molybdenum phosphide [P6̄m2], iridium diffusion via vacancies, occupying the Mo lattice site, associated with a missing Mo atom | PBEsol on r²SCAN geometries (remark: not checked against measurements; a structure wasn't relaxed in its final electronic state) | solute-vacancy binding energy (positive if they attract): 0.31 eV
MoC [P-6m2], Be migration by the vacancy mechanism, on C's site, paired with a vacancy of C | optB86b-vdW on r²SCAN geometries (remark: not checked against measurements) | solute-vacancy binding energy (positive if they attract): 0.33 eV
Al₃Ru₂ [I4/mmm], cobalt diffusion via vacancies, occupying the Al lattice site, associated with a missing Al atom | optB86b-vdW on r²SCAN geometries (remark: not checked against measurements) | solute-vacancy binding energy (positive if they attract): 0.17 eV
titanium silicocarbide [P6₃/mmc], yttrium diffusion via vacancies, occupying the Si lattice site, associated with a missing Si atom | optB86b-vdW on r²SCAN geometries (remark: not checked against measurements) | solute-vacancy binding energy (positive if they attract): -0.07 eV
RhSi [Pnma], Cu migration by the vacancy mechanism, on Si's site, paired with a vacancy of Si, axes b < a < c | optB86b-vdW on r²SCAN geometries (remark: not checked against measurements) | solute-vacancy binding energy (positive if they attract): 0.15 eV
AlOs [Pm3̄m], yttrium diffusion via vacancies, occupying the Al lattice site, associated with a missing Al atom | RPBE on r²SCAN geometries (remark: not checked against measurements; in the lowest pair an atom of Os has filled the Al vacancy and left its own site empty) | solute-vacancy binding energy (positive if they attract): 0.66 eV
zirconium disilicide [Cmcm], platinum diffusion via vacancies, on Si's site, paired with a Si vacancy, axes c < a < b | optB86b-vdW on r²SCAN geometries (remark: not checked against measurements) | solute-vacancy binding energy (positive if they attract): -0.24 eV
AlIr [Pm3̄m], manganese diffusion via vacancies, occupying the Al lattice site, associated with a missing Al atom | PBEsol on r²SCAN geometries (remark: not checked against measurements) | solute-vacancy binding energy (positive if they attract): -0.12 eV